{"formula": "F-43m GaN(110) on Pnma YCrO3(001)", "xc": "r2SCAN+rVV10", "work of separation [J/m²]": 2.62, "shortest distance across [Å]": 1.86, "interface dipole [eV]": 1.11}